Computed values

With DFT-r2SCAN, we obtain for Zr4CuN2 (I4/mmm) a K0 of 171 GPa.
Calculations on Nb₅Ga₄ (No. 193) with DFT (LDA) yield a K0 of 184 GPa.